Simulation summary

We ran r2SCAN with spin–orbit coupling on TiS2Cl2 in C2/m and found that its spin splitting ΔE_VB is 0.00 meV, its valence-band spin-splitting coefficient α is 0.00 eV Å, its conduction-band spin splitting is 0.00 meV and its spin-splitting strength α in the conduction band is 0.00 eV Å.
We ran r2SCAN+rVV10 on La4ZnSe3 (lanthanum zinc selenide) in I4/mmm and found that its DOS at the Fermi level is 0.46 per eV per atom.
When Zr5C4O in Immm is calculated with r2SCAN, the C44 is 155 GPa, the C55 is 172 GPa and the C66 is 164 GPa.
We ran r2SCAN on TiNbCu2Ge4 in P4mm and found that its average QTAIM atomic volume of Ti is 10.5 Å³, its average QTAIM atomic volume of Nb is 14.6 Å³, its average QTAIM atomic volume of Cu is 12.3 Å³ and its average QTAIM atomic volume of Ge is 17.5 Å³.
We ran r2SCAN on V12Pt3As (vanadium platinum arsenide) in Pmmm and found that its B is 206 GPa.
We ran r2SCAN+rVV10 on AuSbTe4 in C2/m and found that its V/N is 31 Å³/atom.
When C8H10O8P2U in P2_1/c is calculated with r2SCAN+rVV10, the magnetic moment is 0.0 Bohr magnetons per atom.
When the Nb-Pt-Zn compound Nb5Pt4Zn in P4/mmm is calculated with r2SCAN, the shortest Nb–Zn distance is 2.80 angstrom, the shortest Nb–Nb distance is 2.81 angstrom and the shortest Pt–Pt distance is 2.81 angstrom.
When PbGaTaO5 (lead gallium tantalum oxide) in C2/c is calculated with r2SCAN, the hole effective mass at 13 degrees from the direction perpendicular to the bc plane is 0.53 m₀, the b-axis hole effective mass is 0.65 m₀ and the hole mass 13° off the c-axis is 2.1 m₀.
We ran r2SCAN on Hf2MnGa3 in P63/mmc and found that its shortest Ga–Ga distance is 2.56 angstrom, its shortest Mn–Ga distance is 2.59 angstrom and its shortest Hf–Ga distance is 2.98 angstrom.
When Rb12KO7 in R-3 is calculated with r2SCAN+rVV10, the Rb 4p electron count per atom (filled states) is 6.0, the centroid of the occupied Rb 4p PDOS (E_F = 0) is -11.06 eV, the K 3p electron count per atom (filled states) is 6.0, the centroid of the occupied K 3p PDOS (E_F = 0) is -13.50 eV, the O 2p electron count per atom (filled states) is 5.3 and the centroid of the occupied O 2p PDOS (E_F = 0) is -0.62 eV.
We ran r2SCAN+rVV10 on C4H12N14O2 in P2_1/c and found that its main component V_zz of the EFG tensor at O is 26.1 ×10²¹ V/m², its asymmetry parameter η of the O EFG tensor is 0.25, its magnitude of C_Q(O) is 16.2 MHz and its highest NQR transition frequency for O is 4.79 MHz.
We ran r2SCAN+U on Rb2Pu2F7 in Cmmm and found that its magnetic moment is 1.0 Bohr magnetons per atom.
When As2Te2O9 in Cc is calculated with r2SCAN, the shear modulus G is 32.4 GPa, the Young's modulus is 80.5 GPa, the Poisson's ratio is 0.24, the ρ_calc is 4.87 g/cm³, the B is 48.9 GPa and the universal elastic anisotropy index is 0.63.
When CoPdSn4 in P4/mmm is calculated with r2SCAN, the Co 3d electron count per atom (filled states) is 8.1, the centroid of the occupied Co 3d PDOS (E_F = 0) is -1.57 eV, the Pd 4d electron count per atom (filled states) is 9.3, the centroid of the occupied Pd 4d PDOS (E_F = 0) is -3.98 eV, the Sn 5s electron count per atom (filled states) is 1.4 and the centroid of the occupied Sn 5s PDOS (E_F = 0) is -7.71 eV.
When KAg2BiCl6 (potassium silver bismuth chloride) in R3 is calculated with r2SCAN+rVV10 shifted to the HSE06 gap, the refractive index in the long-wavelength limit is 1.92, the ε_∞ is 3.69, the real part of the complex refractive index at 589 nm is 1.98, the Δn(λ → ∞) is 0.025, the Δn(589 nm) is 0.030 and the V_d is 23.